Computed values

We ran LDA on Ga1 Ni3 Pt4 in #139 (remark: the magnetic order is undecided) and found that its maximum atomic magnetic moment μ_max is 0.49 μB, its μ_0M_s is 0.21 T, its unsigned degree of spin polarisation at E_F is 29 % and its energy of the lowest non-ferromagnetic order relative to the ferromagnetic state is 2 meV per magnetic atom. When Fe8 Ga7 O48 Pd1 Te8 in #5 is calculated with r2SCAN (remark: the magnetic order is undecided), the maximum atomic magnetic moment μ_max is 3.99 μB, the μ_0M_s is 0.02 T and the energy of the lowest non-ferromagnetic order relative to the ferromagnetic state is -14 meV per magnetic atom. We ran r²SCAN+rVV10 on Sc6IrO12 in R-3 and found that its maximum atomic magnetic moment μ_max is 1.18 μB, its μ_0M_s is 0.00 T and its energy of the lowest non-ferromagnetic order relative to the ferromagnetic state is -5 meV per magnetic atom. We ran r²SCAN+U+rVV10 on SrBiMnFeO6 in R3 and found that its maximum atomic magnetic moment μ_max is 3.92 μB, its μ_0M_s is 0.81 T and its energy of the lowest non-ferromagnetic order relative to the ferromagnetic state is 17 meV per magnetic atom.